| Compound | Symmetry | Method | Result |
|---|---|---|---|
| K2Cd2O3 | P2_1/c | r2SCAN | elastic constant (C11) 86.4 GPa; elastic constant (C12) 34.2 GPa; elastic constant (C13) 35.1 GPa; elastic constant (C22) 73.9 GPa; elastic constant (C23) 51.6 GPa; elastic constant (C33) 88.3 GPa |
| germanium(II) bromide | P2_1/c | r²SCAN+rVV10 | gap slope with pressure -71.5 meV/GPa; calculated gap slope with log volume 0.97 eV; calculated least direct gap slope with log volume 0.76 eV; hydrostatic bulk modulus 13.6 GPa |